1. Ta₂Te in P4/nmm: DFT-PBE E_f -0.21 eV/atom
2. In₂O₈TeTi in P2: DFT-r2SCAN E_f -2.00 eV/atom
3. AlBO3 in C2/c: DFT-PBE E_f -2.63 eV/atom
4. AgScSn in Ima2: DFT-PBE E_f -0.47 eV/atom
5. Br₂H₂Si in Fdd2: r2SCAN+rVV10 E_f -0.46 eV/atom
6. Li₂S₄SiZn in I4̄: DFT-HSE06 E_f -1.14 eV/atom
7. Sb₃Ti₃ZnZr₂ in P6₃/mcm: DFT-PBE E_f -0.55 eV/atom
8. Li₂O₅V₂Zr in P1̄: DFT-r2SCAN E_f -2.68 eV/atom
9. LiScSe₂ in Cmmm: r2SCAN+rVV10 E_f -1.82 eV/atom
10. SrZnHf2O6 in R3: DFT-r2SCAN E_f -3.18 eV/atom
11. B₂LuO₆Y in P2₁: DFT-PBE E_f -3.06 eV/atom
12. Pr2CoAlO6 in R-3: DFT-r2SCAN E_f -3.03 eV/atom
13. Cl₃F₂InSr₂ in I4/mmm: DFT-r2SCAN E_f -2.86 eV/atom
14. AuCr₂Pt in Cmmm: DFT-PBE E_f -0.12 eV/atom
15. La3Sb in Pm-3m: DFT-PBE E_f -0.62 eV/atom
16. CoO₅PV in C2/c: DFT-r2SCAN E_f -2.22 eV/atom
17. AsMg₃Sb in P6₃mc: HSE06+D3 E_f -0.56 eV/atom
18. BiS₃Si in P2₁/c: r2SCAN+rVV10 E_f -0.56 eV/atom
19. Tl2Ag2HfSe4 in P42/mcm: r2SCAN+rVV10 E_f -0.68 eV/atom
20. C₄Ta₃V in R3̄m: DFT-r2SCAN E_f -0.63 eV/atom
21. Cs2Ba2U2O9 in P-3m1: DFT-r2SCAN E_f -3.08 eV/atom
22. S₃Tl₂ in Cmc2₁: r2SCAN+rVV10 E_f -0.25 eV/atom
23. LiAg2Al in Fm-3m: DFT-r2SCAN E_f -0.22 eV/atom
24. Cs2NaBF6 in Fm-3m: DFT-r2SCAN E_f -2.75 eV/atom